Simulation summary

DD-r²SCAN predicts that a Vac(C) center in 3C-silicon carbide (net spin 1 μB at charge +1 and 0 μB at charge 0) (remark: a lower electronic state was found; such values missed their lab check) has a vertical photoionization energy for electron emission from charge state 0 of 1.29 eV and a vertical photoluminescence energy for hole capture at charge 0 of 1.31 eV.
HSE06 gives a Vac(O) center in α-quartz germanium oxide (net spin 0 μB at charge +2 and 1 μB at charge +1) (remark: one charge is never the lowest (negative U); such energies were too low in their lab check) a vertical photoionization energy for electron emission from charge state +1 of 4.58 eV and a vertical photoluminescence energy for hole capture at charge +1 of 1.00 eV.